MgS3SeZn3 in Amm2, -2% biaxial strain in the (001) plane by r2SCAN -> energy relative to the unstrained structure 4.376 meV/atom, ⟨σ_∥⟩ (tension positive) -1.693 GPa